DFT results

A Zn substitutional on In (next to 1 Cl and 5 I) in ordered InCl$_{0.25}$I$_{0.75}$ (Cmmm) (site fraction 1/16) was studied in DFT (PBEsol) (remark: doubtful), where its theoretical widest band gap in the vicinity of the Fermi level equals 0.444 eV.
the BaZrNb$_{2}$O$_{8}$ (10$\bar{1}$0) surface (P$\bar{3}$m1) (5.1 Å thin film) was studied in r2SCAN meta-GGA, where its electron affinity (EA) equals 4.84 eV.